Relaxed structures from a DFT study of these cases:
- N on Si's site with added H near the interface of nitrided SiO2 on 4H-SiC(11-20)
- N on Si's site near the interface of nitrided SiO2 on 4H-SiC(11-20)

They can include metastable forms and reference structures, such as a clean host or a free molecule. Learned potentials proposed many of the starting structures, and made any amorphous part.

A periodic cell (C68H5N13O60Si106), relaxed in r2SCAN:
252
Lattice="10.6618 0 0 0 10.0772 0 0.2082 1.0451 27.3764" pbc="T T T"
Si 2.629 0.168 0.602
C 2.718 2.13 0.565
Si 0.942 2.882 0.64
Si 8.009 0.404 0.732
Si 9.944 5.386 0.688
Si 6.193 7.817 0.716
C 6.296 9.691 0.707
Si 6.262 2.855 0.792
Si 4.581 5.287 0.781
Si 0.927 7.841 0.777
N 7.847 2.154 0.917
N 0.869 4.644 0.858
N 6.205 4.608 0.905
N 4.617 7.04 0.905
N 10 7.137 0.905
N 0.998 9.605 0.854
C 0.034 2.13 2.137
C 8.926 4.67 2.131
C 3.611 9.661 2.132
Si 0.068 0.241 2.175
Si 5.368 0.266 2.207
Si 3.575 2.747 2.207
Si 8.905 2.78 2.184
C 3.575 4.644 2.223
Si 1.811 5.275 2.209
Si 7.156 5.287 2.207
C 1.865 7.156 2.226
C 7.195 7.175 2.161
Si 3.637 7.755 2.209
Si 8.97 7.802 2.188
C 8.954 9.703 2.163
C 5.34 2.149 2.254
Si 2.71 0.223 3.716
Si 8.06 0.252 3.743
C 2.686 2.122 3.732
Si 0.91 2.755 3.728
Si 9.812 5.287 3.735
Si 6.287 7.803 3.741
C 0.929 9.691 3.746
C 6.277 9.695 3.738
C 8.056 2.155 3.759
Si 6.263 2.771 3.773
C 0.925 4.648 3.754
C 6.276 4.665 3.769
Si 4.485 5.278 3.766
C 4.506 7.179 3.765
C 9.818 7.188 3.759
Si 0.945 7.798 3.76
Si 0.05 0.245 5.29
Si 5.385 0.244 5.283
C 0.042 2.138 5.283
C 5.375 2.14 5.3
Si 3.592 2.755 5.281
Si 8.93 2.767 5.3
C 3.594 4.645 5.293
C 8.929 4.656 5.284
Si 1.816 5.277 5.291
Si 7.154 5.289 5.303
C 1.826 7.175 5.293
C 7.16 7.183 5.288
Si 3.606 7.802 5.286
Si 8.934 7.805 5.297
C 3.604 9.691 5.269
C 8.934 9.694 5.288
C 2.709 2.138 6.826
C 8.042 2.144 6.842
Si 0.933 2.762 6.824
Si 6.264 2.768 6.838
C 0.931 4.65 6.829
C 6.266 4.657 6.842
Si 4.486 5.281 6.828
Si 9.819 5.287 6.828
C 4.484 7.178 6.818
C 9.815 7.181 6.837
Si 0.928 7.803 6.824
Si 6.262 7.804 6.828
C 0.937 9.692 6.834
C 6.266 9.693 6.828
Si 2.713 10.323 6.819
Si 8.045 10.326 6.832
Si 3.583 7.804 8.341
C 5.378 2.147 8.371
C 10.711 2.139 8.369
Si 3.6 2.764 8.37
Si 8.934 2.767 8.383
C 3.598 4.649 8.362
C 8.934 4.655 8.372
Si 1.82 5.282 8.364
Si 7.157 5.291 8.381
C 1.803 7.179 8.356
C 7.146 7.183 8.369
Si 8.918 7.805 8.374
C 3.599 9.696 8.364
C 8.938 9.694 8.374
Si 5.381 10.333 8.368
Si 10.713 10.323 8.38
C 4.474 7.174 9.842
C 2.714 2.144 9.92
C 8.051 2.146 9.932
Si 0.935 2.759 9.912
Si 6.264 2.761 9.918
C 0.937 4.651 9.905
C 6.279 4.658 9.923
Si 4.498 5.284 9.888
Si 9.816 5.282 9.916
C 9.777 7.181 9.931
Si 0.92 7.8 9.9
Si 6.232 7.84 9.903
C 0.934 9.689 9.937
C 6.291 9.708 9.896
Si 2.721 10.329 9.917
Si 8.055 10.333 9.912
C 5.395 2.133 11.443
C 3.639 4.66 11.436
Si 1.851 5.276 11.427
C 1.848 7.182 11.393
Si 3.638 7.836 11.379
C 10.719 2.13 11.457
Si 3.619 2.763 11.46
Si 8.94 2.754 11.483
C 8.943 4.644 11.465
Si 7.161 5.25 11.49
C 7.045 7.147 11.513
Si 8.893 7.818 11.479
C 3.618 9.713 11.462
C 8.904 9.701 11.48
Si 5.435 10.247 11.465
Si 10.713 10.309 11.497
C 5.833 7.734 12.1
C 4.701 7.152 12.851
C 2.692 2.154 13.048
Si 0.92 2.73 13.019
Si 6.279 2.762 12.997
C 0.962 4.638 12.98
Si 4.546 5.26 12.988
Si 9.87 5.289 12.972
C 9.887 7.178 12.972
Si 1.027 7.792 12.956
N 6.34 9.999 12.984
Si 2.723 10.35 13.001
C 8.067 2.154 13.075
C 6.315 4.645 13.062
C 0.969 9.677 13.093
Si 8.069 10.335 13.05
N 2.146 7.101 14.16
N 10.619 2.009 14.342
N 5.251 2.177 14.302
N 3.548 4.629 14.31
Si 3.726 7.83 14.343
Si 1.955 5.378 14.392
N 9.021 9.588 14.371
C 3.742 9.686 14.418
Si 5.407 10.516 14.354
Si 3.666 2.883 14.481
Si 7.295 5.331 14.545
Si 9.025 7.82 14.506
Si 9.046 2.781 14.564
C 9.067 4.677 14.576
N 7.48 7.056 14.593
Si 10.623 10.338 14.576
H 6.651 7.625 14.683
H 3.265 9.974 15.367
O 6.409 10.082 15.536
O 1.022 5.154 15.729
O 9.893 7.15 15.747
H 8.469 2.283 15.832
O 6.472 4.791 15.835
O 4.368 7.312 15.755
Si 10.087 5.521 15.922
O 3.133 2.523 15.996
O 0.476 9.896 16.087
O 4.151 4.67 17.145
Si 6.429 10.013 17.128
Si 5.743 5.005 17.242
Si 4.682 7.58 17.327
Si 3.323 3.309 17.418
O 9.589 5.069 17.396
O 5.168 9.104 17.554
O 7.804 9.342 17.58
O 6.404 1.413 17.73
O 5.859 6.541 17.725
Si 0.555 9.971 17.72
O 0.376 1.44 18.122
O 1.892 3.568 18.091
O 6.385 3.985 18.31
O 3.407 7.343 18.292
O 1.986 9.474 18.291
O 4.206 2.469 18.501
O 10.107 9.127 18.568
Si 5.813 2.531 18.715
Si 0.929 2.652 19.016
Si 9.888 5.017 18.982
Si 8.553 9.274 19.005
O 0.464 6.015 19.309
Si 2.792 8.471 19.281
O 10.302 3.524 19.44
O 7.908 8.018 19.789
O 8.633 5.496 19.895
O 8.284 10.578 19.938
O 4.04 9.186 20.021
O 6.282 2.261 20.219
O 1.786 2.149 20.284
O 1.849 7.857 20.45
Si 0.696 6.769 20.725
Si 8.461 6.865 20.765
Si 7.214 1.169 20.964
O 9.938 7.402 21.209
Si 4.587 9.716 21.445
O 6.17 10.099 21.466
O 3.738 0.972 21.741
Si 2.358 1.792 21.736
O 1.057 5.7 21.893
O 7.5 6.627 22.035
O 8.059 1.948 22.111
O 1.189 0.939 22.478
O 4.306 8.561 22.541
O 2.699 3.104 22.629
O 9.7 4.099 22.629
O 7.022 4.213 22.918
Si 8.34 3.265 23.023
Si 0.199 5.137 23.153
Si 6.86 5.789 23.284
O 5.322 6.293 23.547
Si 4.947 7.866 23.847
O 10.197 6.341 23.976
O 6.397 8.52 24.066
Si 1.034 10.822 24.076
Si 2.341 3.36 24.187
O 1.23 4.514 24.218
O 10.145 10.708 24.447
O 1.918 9.564 24.529
O 8.596 2.778 24.555
O 7.705 5.966 24.664
O 1.664 2.037 24.823
O 8.894 8.245 25.042
O 7.571 10.514 25.012
O 3.616 3.731 25.09
Si 9.11 6.645 25.113
O 4.014 8.204 25.141
Si 8.902 1.328 25.194
Si 7.441 8.925 25.202
Si 2.856 9.156 25.779
Si 4.044 3.989 26.623
O 9.54 6.118 26.583
O 6.92 8.398 26.632
O 3.392 10.48 26.62
O 9.165 1.323 26.783
O 5.596 3.473 26.838
H 0.408 3.617 26.781
O 4.11 5.618 26.846
O 1.886 8.36 26.804
H 5.964 11.083 27.194

A periodic cell (C68H5N13O60Si106, charge +1, net moment 1 μB), relaxed in r2SCAN:
252
Lattice="10.6618 0 0 0 10.0772 0 0.2082 1.0451 27.3764" pbc="T T T"
Si 2.633 0.173 0.6
C 2.723 2.134 0.566
Si 0.948 2.884 0.637
Si 8.015 0.405 0.727
Si 9.948 5.39 0.68
Si 6.196 7.82 0.716
C 6.302 9.693 0.71
Si 6.266 2.857 0.784
Si 4.586 5.29 0.779
Si 0.933 7.845 0.775
N 7.851 2.155 0.916
N 0.873 4.647 0.858
N 6.21 4.609 0.905
N 4.622 7.041 0.915
N 10.007 7.14 0.908
N 1.004 9.608 0.859
C 0.04 2.132 2.139
C 8.932 4.672 2.129
C 3.617 9.663 2.136
Si 0.073 0.243 2.174
Si 5.374 0.267 2.206
Si 3.581 2.748 2.203
Si 8.911 2.782 2.177
C 3.58 4.645 2.225
Si 1.817 5.277 2.204
Si 7.163 5.289 2.201
C 1.871 7.158 2.228
C 7.202 7.176 2.165
Si 3.643 7.757 2.212
Si 8.977 7.803 2.186
C 8.96 9.705 2.164
C 5.346 2.15 2.252
Si 2.718 0.222 3.714
Si 8.068 0.252 3.738
C 2.693 2.122 3.734
Si 0.917 2.756 3.724
Si 9.819 5.287 3.727
Si 6.295 7.802 3.743
C 0.937 9.69 3.75
C 6.285 9.694 3.742
C 8.063 2.155 3.757
Si 6.27 2.771 3.765
C 0.932 4.649 3.755
C 6.283 4.665 3.767
Si 4.492 5.278 3.763
C 4.514 7.179 3.775
C 9.827 7.188 3.761
Si 0.954 7.798 3.759
Si 0.058 0.244 5.287
Si 5.392 0.242 5.28
C 0.049 2.137 5.284
C 5.38 2.138 5.298
Si 3.598 2.754 5.276
Si 8.938 2.766 5.29
C 3.602 4.644 5.297
C 8.937 4.655 5.281
Si 1.824 5.277 5.286
Si 7.163 5.287 5.293
C 1.838 7.174 5.299
C 7.171 7.182 5.299
Si 3.617 7.8 5.294
Si 8.946 7.804 5.293
C 3.612 9.689 5.276
C 8.943 9.693 5.288
C 2.714 2.136 6.829
C 8.047 2.141 6.837
Si 0.939 2.761 6.818
Si 6.27 2.765 6.824
C 0.94 4.649 6.832
C 6.273 4.656 6.837
Si 4.494 5.28 6.826
Si 9.829 5.285 6.818
C 4.5 7.176 6.84
C 9.831 7.179 6.838
Si 0.946 7.8 6.826
Si 6.277 7.802 6.835
C 0.944 9.689 6.839
C 6.277 9.689 6.835
Si 2.719 10.321 6.817
Si 8.055 10.325 6.823
C 5.378 2.137 8.363
C 10.713 2.137 8.369
Si 3.601 2.761 8.365
Si 8.938 2.763 8.366
C 3.604 4.649 8.368
C 8.94 4.652 8.365
Si 1.827 5.28 8.361
Si 7.167 5.287 8.362
C 1.83 7.176 8.367
C 7.172 7.182 8.395
Si 3.607 7.801 8.364
Si 8.947 7.803 8.37
C 3.606 9.69 8.373
C 8.943 9.691 8.372
Si 5.382 10.321 8.358
Si 10.721 10.322 8.376
C 2.709 2.135 9.922
C 8.042 2.141 9.917
Si 0.93 2.757 9.906
Si 6.267 2.774 9.878
C 0.939 4.649 9.907
C 6.273 4.653 9.895
Si 4.497 5.28 9.891
Si 9.825 5.277 9.9
C 4.511 7.176 9.897
C 9.822 7.175 9.921
Si 0.96 7.796 9.906
Si 6.271 7.796 9.929
C 0.944 9.684 9.943
C 6.278 9.692 9.924
Si 2.722 10.317 9.916
Si 8.056 10.327 9.897
C 5.371 2.177 11.416
C 8.934 4.641 11.448
C 3.617 4.663 11.435
Si 7.154 5.241 11.433
Si 1.837 5.274 11.433
C 1.888 7.184 11.424
Si 5.369 10.403 11.374
C 10.707 2.129 11.452
Si 3.578 2.779 11.456
Si 8.93 2.756 11.455
C 7.106 7.159 11.539
Si 3.697 7.792 11.45
Si 8.948 7.79 11.462
C 3.638 9.698 11.48
C 8.91 9.691 11.457
Si 10.717 10.309 11.489
C 6.37 7.346 12.879
N 6.282 9.992 12.936
C 8.024 2.149 13.038
Si 0.892 2.723 13.023
Si 6.253 2.775 12.966
C 0.941 4.632 12.988
C 6.267 4.614 12.995
Si 4.503 5.26 12.987
Si 9.851 5.28 12.963
C 4.805 7.147 12.982
C 9.915 7.171 12.971
Si 1.041 7.799 12.976
H 6.246 8.914 12.98
Si 2.714 10.343 13.021
Si 8.101 10.37 12.995
C 2.672 2.149 13.051
C 0.956 9.679 13.096
N 7.217 7.074 14.051
N 2.163 7.118 14.168
N 10.566 1.994 14.331
N 5.233 2.188 14.272
N 3.504 4.638 14.315
N 8.955 9.581 14.313
Si 7.214 5.329 14.436
Si 1.903 5.407 14.407
Si 3.759 7.803 14.44
Si 8.843 7.811 14.353
C 3.726 9.678 14.449
Si 5.351 10.55 14.407
Si 8.993 2.772 14.549
Si 3.634 2.897 14.482
C 8.988 4.663 14.536
Si 10.58 10.317 14.573
H 3.237 9.97 15.391
O 6.398 10.083 15.519
O 0.882 5.304 15.699
O 9.424 7.111 15.72
H 8.397 2.269 15.804
O 6.455 4.941 15.8
Si 9.921 5.536 15.909
O 4.283 7.315 15.885
O 3.143 2.526 15.998
O 0.405 9.863 16.078
O 4.161 4.682 17.128
Si 6.438 10.018 17.126
Si 5.745 5.047 17.236
Si 3.338 3.322 17.426
O 9.522 5.071 17.398
Si 4.681 7.598 17.428
O 5.177 9.128 17.585
O 7.815 9.354 17.564
O 6.413 1.433 17.682
Si 0.536 9.961 17.719
O 5.869 6.558 17.783
O 0.397 1.44 18.097
O 1.897 3.576 18.074
O 6.421 3.987 18.236
O 1.972 9.435 18.243
O 3.44 7.344 18.42
O 4.231 2.489 18.496
O 10.097 9.127 18.577
Si 5.843 2.547 18.686
Si 0.936 2.655 19.005
Si 9.861 5.018 18.984
Si 8.54 9.267 19.008
O 0.428 6.032 19.301
Si 2.757 8.502 19.323
O 10.302 3.524 19.412
O 7.881 8.004 19.764
O 8.608 5.481 19.905
O 8.276 10.572 19.936
O 3.966 9.289 20.044
O 6.32 2.289 20.184
O 1.798 2.15 20.267
O 1.79 7.897 20.469
Si 0.657 6.783 20.726
Si 8.425 6.86 20.762
Si 7.217 1.186 20.961
O 9.896 7.408 21.205
Si 4.566 9.767 21.467
O 6.152 10.133 21.452
Si 2.348 1.825 21.742
O 3.744 1.032 21.804
O 1.031 5.711 21.884
O 7.461 6.633 22.027
O 8.057 1.961 22.108
O 1.179 0.96 22.468
O 4.301 8.583 22.534
O 2.653 3.156 22.617
O 9.69 4.108 22.634
O 7.009 4.221 22.925
Si 8.33 3.276 23.03
Si 0.184 5.152 23.155
Si 6.84 5.796 23.288
O 5.304 6.306 23.55
Si 4.939 7.881 23.841
O 10.177 6.362 23.965
O 6.391 8.533 24.061
Si 1.023 10.84 24.068
Si 2.321 3.389 24.186
O 1.215 4.547 24.233
O 10.134 10.718 24.436
O 1.909 9.585 24.527
O 8.584 2.786 24.561
O 7.691 5.981 24.664
O 1.649 2.059 24.813
O 8.886 8.258 25.049
O 7.56 10.524 25.022
O 3.605 3.742 25.087
Si 9.098 6.658 25.11
O 4.007 8.22 25.136
Si 8.895 1.334 25.192
Si 7.432 8.934 25.201
Si 2.851 9.171 25.772
Si 4.044 3.995 26.616
O 9.538 6.126 26.578
O 6.911 8.399 26.631
O 3.393 10.49 26.62
O 9.171 1.324 26.782
O 5.596 3.476 26.835
H 0.409 3.617 26.782
O 4.112 5.623 26.848
O 1.889 8.369 26.802
H 5.969 11.084 27.197

A periodic cell (C68H5N13O60Si106, charge +2), relaxed in r2SCAN:
252
Lattice="10.6618 0 0 0 10.0772 0 0.2082 1.0451 27.3764" pbc="T T T"
Si 2.632 0.177 0.593
C 2.723 2.137 0.563
Si 0.949 2.888 0.63
Si 8.015 0.408 0.722
Si 9.948 5.394 0.674
Si 6.196 7.823 0.709
C 6.301 9.696 0.707
Si 6.268 2.861 0.779
Si 4.586 5.294 0.772
Si 0.931 7.85 0.77
N 7.852 2.158 0.916
N 6.209 4.613 0.904
N 0.873 4.65 0.858
N 4.623 7.045 0.914
N 10.007 7.143 0.908
N 1.003 9.612 0.858
C 0.041 2.136 2.137
C 8.933 4.676 2.128
C 3.616 9.667 2.134
Si 0.072 0.248 2.168
Si 5.373 0.272 2.199
Si 3.581 2.752 2.196
Si 8.912 2.786 2.172
C 3.58 4.649 2.223
Si 1.817 5.281 2.199
Si 7.164 5.293 2.196
C 1.87 7.162 2.227
C 7.201 7.18 2.164
Si 3.642 7.761 2.205
Si 8.976 7.808 2.18
C 8.96 9.709 2.163
C 5.347 2.155 2.251
Si 2.717 0.227 3.706
Si 8.068 0.257 3.731
C 2.693 2.126 3.733
Si 0.918 2.76 3.717
Si 9.82 5.291 3.72
Si 6.295 7.806 3.735
C 0.937 9.695 3.749
C 6.285 9.698 3.74
C 8.063 2.159 3.757
Si 6.271 2.775 3.759
C 0.932 4.652 3.754
C 6.283 4.669 3.767
Si 4.492 5.282 3.756
C 4.514 7.183 3.773
C 9.826 7.192 3.76
Si 0.954 7.802 3.752
Si 0.058 0.248 5.279
Si 5.392 0.247 5.272
C 0.049 2.141 5.284
C 5.381 2.143 5.298
Si 3.599 2.759 5.269
Si 8.939 2.77 5.283
C 3.602 4.648 5.296
C 8.937 4.66 5.281
Si 1.824 5.281 5.279
Si 7.163 5.292 5.287
C 1.838 7.178 5.298
C 7.172 7.186 5.298
Si 3.616 7.805 5.284
Si 8.946 7.809 5.286
C 3.612 9.694 5.275
C 8.943 9.697 5.288
C 2.715 2.14 6.83
C 8.048 2.145 6.838
Si 0.939 2.765 6.812
Si 6.272 2.77 6.817
C 0.94 4.652 6.832
C 6.274 4.661 6.84
Si 4.494 5.284 6.818
Si 9.83 5.288 6.81
C 4.501 7.18 6.836
C 9.831 7.182 6.838
Si 0.945 7.805 6.817
Si 6.276 7.807 6.824
C 0.945 9.693 6.839
C 6.277 9.694 6.835
Si 2.718 10.326 6.808
Si 8.056 10.329 6.814
Si 3.603 7.807 8.346
Si 5.382 10.328 8.348
C 5.38 2.145 8.367
C 10.714 2.14 8.371
Si 3.6 2.764 8.36
Si 8.94 2.766 8.359
C 3.604 4.651 8.368
C 8.94 4.655 8.368
Si 1.826 5.283 8.354
Si 7.171 5.293 8.353
C 1.83 7.179 8.365
C 7.174 7.186 8.397
Si 8.949 7.809 8.361
C 3.606 9.696 8.373
C 8.945 9.695 8.372
Si 10.722 10.326 8.369
C 2.711 2.139 9.928
C 8.043 2.143 9.921
Si 0.93 2.759 9.903
Si 6.269 2.772 9.878
C 0.94 4.65 9.91
C 6.274 4.667 9.902
Si 4.492 5.283 9.882
Si 9.828 5.279 9.892
C 4.51 7.177 9.883
C 9.826 7.176 9.92
Si 0.966 7.799 9.898
Si 6.256 7.807 9.903
C 0.944 9.687 9.945
C 6.28 9.695 9.925
Si 2.721 10.319 9.91
Si 8.059 10.328 9.89
C 5.372 2.174 11.421
C 3.62 4.671 11.439
Si 7.153 5.199 11.442
Si 1.834 5.274 11.432
C 1.895 7.183 11.422
Si 3.698 7.791 11.424
Si 5.362 10.403 11.366
C 10.706 2.132 11.457
Si 3.577 2.777 11.461
Si 8.928 2.75 11.456
C 8.933 4.652 11.455
Si 8.983 7.792 11.461
C 3.639 9.693 11.485
C 8.91 9.686 11.457
Si 10.724 10.311 11.489
C 7.098 7.207 11.552
C 6.397 7.218 12.842
N 6.274 9.989 12.949
C 8.022 2.137 13.043
Si 0.893 2.719 13.029
Si 6.252 2.755 12.972
C 0.945 4.628 12.994
C 6.268 4.593 13.006
Si 4.504 5.232 12.991
Si 9.859 5.274 12.971
C 4.86 7.147 12.963
C 9.934 7.164 12.97
Si 1.064 7.803 12.974
Si 2.719 10.34 13.026
Si 8.108 10.36 12.998
C 2.677 2.148 13.06
H 6.16 8.981 13.05
C 0.96 9.679 13.101
N 7.196 7.061 14
N 2.198 7.114 14.156
N 10.563 1.991 14.336
N 5.234 2.191 14.285
N 3.51 4.642 14.319
Si 8.871 7.81 14.338
N 8.956 9.568 14.312
Si 1.904 5.41 14.412
Si 5.348 10.562 14.44
Si 3.632 2.896 14.497
C 8.983 4.664 14.541
Si 7.204 5.292 14.463
Si 3.786 7.793 14.455
C 3.737 9.667 14.45
Si 8.991 2.762 14.558
Si 10.589 10.313 14.588
H 3.239 9.935 15.397
O 6.411 10.079 15.525
O 0.874 5.332 15.694
O 9.387 7.106 15.716
H 8.391 2.268 15.813
O 6.444 4.952 15.822
Si 9.913 5.538 15.926
O 4.324 7.3 15.884
O 3.14 2.529 16.006
O 0.407 9.851 16.082
O 4.155 4.679 17.136
Si 6.445 10.017 17.141
Si 5.736 5.045 17.271
Si 3.332 3.319 17.445
O 9.513 5.07 17.404
Si 4.686 7.597 17.444
O 5.176 9.128 17.577
O 7.821 9.352 17.57
O 6.407 1.437 17.677
Si 0.536 9.96 17.734
O 5.868 6.556 17.807
O 0.391 1.442 18.086
O 1.886 3.575 18.074
O 6.419 3.979 18.248
O 1.976 9.441 18.248
O 3.423 7.343 18.4
O 4.228 2.484 18.505
O 10.098 9.12 18.58
Si 5.84 2.538 18.703
Si 0.926 2.65 19.011
Si 9.852 5.015 18.999
Si 8.542 9.262 19.022
O 0.42 6.028 19.301
Si 2.756 8.498 19.328
O 10.288 3.517 19.408
O 7.875 7.998 19.764
O 8.595 5.479 19.907
O 8.276 10.569 19.941
O 3.981 9.262 20.04
O 6.318 2.276 20.193
O 1.791 2.143 20.264
O 1.784 7.892 20.465
Si 0.651 6.779 20.73
Si 8.417 6.857 20.772
Si 7.218 1.175 20.976
O 9.891 7.406 21.203
Si 4.567 9.754 21.47
O 6.154 10.119 21.455
Si 2.347 1.816 21.741
O 3.743 1.021 21.781
O 1.026 5.704 21.881
O 7.454 6.63 22.033
O 8.057 1.954 22.117
O 1.18 0.951 22.465
O 4.295 8.576 22.538
O 2.657 3.147 22.613
O 9.688 4.102 22.631
O 7.007 4.216 22.925
Si 8.329 3.273 23.036
Si 0.182 5.145 23.156
Si 6.834 5.789 23.294
O 5.299 6.299 23.557
Si 4.936 7.876 23.846
O 10.175 6.355 23.963
O 6.388 8.529 24.06
Si 1.022 10.835 24.066
Si 2.323 3.383 24.181
O 1.217 4.541 24.229
O 10.134 10.716 24.434
O 1.909 9.581 24.526
O 8.585 2.786 24.566
O 7.688 5.976 24.668
O 1.651 2.054 24.81
O 8.886 8.255 25.044
O 7.56 10.522 25.023
O 3.607 3.74 25.082
Si 9.096 6.655 25.107
O 4.008 8.217 25.142
Si 8.896 1.332 25.191
Si 7.432 8.932 25.197
Si 2.851 9.169 25.769
Si 4.046 3.997 26.609
O 9.537 6.126 26.578
O 6.914 8.399 26.63
O 3.392 10.489 26.62
O 9.173 1.323 26.782
O 5.597 3.478 26.834
H 0.406 3.62 26.779
O 4.111 5.624 26.846
O 1.889 8.369 26.803
H 5.969 11.088 27.193
